Task: estimate the PBEsol on r²SCAN+rVV10 geometries result for a (001)-oriented freestanding β-Ga$_{2}$O$_{3}$ (C2/m) film 6 cation layers thick (indices based on a 12.2 × 3.0 × 5.8 Å unit cell, 2×1 supercell, coverage of 2 H$_{2}$O per 37 Å² on each side) (remark: not checked against measurements).
Answer: energy relative to the bulk β (C2/m) phase and free H2O at 0 K -45.1 meV per cation